{"compound": "MoReS3Se", "space_group": "P3m1, #156", "method": "PBE", "remark": "doubtful: it includes the strain energy of another functional's geometry", "heat of formation [eV/atom]": -0.50}
{"compound": "Sn2Si3CGe4", "space_group": "Imm2", "method": "SCAN", "remark": "doubtful: it includes the strain energy of another functional's geometry", "heat of formation [eV/atom]": 0.31}